First-principles data

PBEsol+DMFT gives FeSi2 (P42/mnm, No. 136) a largest lasting moment of a d shell in the paramagnet of 0.053 μB and a largest instantaneous moment of a d shell of 1.548 μB.
PBEsol+DMFT gives BaMn2PbGe (Cmcm) (remark: not the ground state) a largest lasting moment of a d shell in the paramagnet of 3.374 μB and a largest instantaneous moment of a d shell of 3.551 μB.
PBEsol+DMFT gives YCo2Ge2 (I4/mmm, No. 139) a largest lasting moment of a d shell in the paramagnet of 0.196 μB, a largest instantaneous moment of a d shell of 1.411 μB and a mass enhancement of the quasiparticles of 1.339.
PBEsol+DMFT gives AuNiP (P4/nmm, No. 129) a largest lasting moment of a d shell in the paramagnet of 0.065 μB, a largest instantaneous moment of a d shell of 0.996 μB and a mass enhancement of the quasiparticles of 1.153.
PBEsol+DMFT gives SrMnSn (P4/nmm, No. 129) (at the lattice parameters of BaMnSn) a largest lasting moment of a d shell in the paramagnet of 4.737 μB and a largest instantaneous moment of a d shell of 4.768 μB.
PBEsol+DMFT gives Pt7Ni2 (P-31m) (+0.8% biaxial strain in the (11-20) plane) a largest lasting moment of a d shell in the paramagnet of 0.570 μB, a largest instantaneous moment of a d shell of 1.067 μB and a mass enhancement of the quasiparticles of 1.557.
PBEsol+DMFT predicts that BaPdZnAs2 (I-4m2, No. 119) has a largest lasting moment of a d shell in the paramagnet of 0.033 μB, a largest instantaneous moment of a d shell of 0.730 μB and a mass enhancement of the quasiparticles of 1.018.
PBEsol+DMFT predicts that HfTiVN3 (P3m1, No. 156) (-0.8% biaxial strain parallel to (0001)) has a largest lasting moment of a d shell in the paramagnet of 1.419 μB, a largest instantaneous moment of a d shell of 2.181 μB and a mass enhancement of the quasiparticles of 2.857.
PBEsol+DMFT gives 1T-NbS2 a largest lasting moment of a d shell in the paramagnet of 0.167 μB, a largest instantaneous moment of a d shell of 1.675 μB and a mass enhancement of the quasiparticles of 1.121.
PBEsol+DMFT predicts that MgTi3N (Pm-3m) (on the lattice of MgZr3N) has a largest lasting moment of a d shell in the paramagnet of 0.326 μB, a largest instantaneous moment of a d shell of 1.711 μB and a mass enhancement of the quasiparticles of 1.426.
PBEsol+DMFT predicts that NiCu3 (Pmmm, No. 47) has a largest lasting moment of a d shell in the paramagnet of 0.178 μB, a largest instantaneous moment of a d shell of 0.975 μB and a mass enhancement of the quasiparticles of 1.427.
PBEsol+DMFT gives Ca2Mn2Rh2As3P (C2, No. 5) a largest lasting moment of a d shell in the paramagnet of 0.890 μB, a largest instantaneous moment of a d shell of 2.181 μB and a mass enhancement of the quasiparticles of 1.697.
PBEsol+DMFT gives MgRuO4F (C2/m, No. 12) a largest lasting moment of a d shell in the paramagnet of 0.476 μB, a largest instantaneous moment of a d shell of 1.707 μB and a mass enhancement of the quasiparticles of 1.340.
PBEsol+DMFT predicts that NiIr3Co4 (C222, No. 21) has a largest lasting moment of a d shell in the paramagnet of 0.656 μB, a largest instantaneous moment of a d shell of 1.613 μB and a mass enhancement of the quasiparticles of 1.786.
PBEsol+DMFT predicts that Mg2NiAg (P4/mmm, No. 123) has a largest lasting moment of a d shell in the paramagnet of 0.078 μB, a largest instantaneous moment of a d shell of 0.853 μB and a mass enhancement of the quasiparticles of 1.170.
PBEsol+DMFT predicts that NiYSe (Amm2, No. 38) has a largest lasting moment of a d shell in the paramagnet of 0.047 μB, a largest instantaneous moment of a d shell of 0.937 μB and a mass enhancement of the quasiparticles of 1.075.